First-principles data

Compound  Symmetry  Functional  Interband contribution to ε_2 at 3 eV  Interband contribution to ε_2 at 5 eV
F9 Rb1 Zn3  No. 191  DFT-r2SCAN  0.05  0.04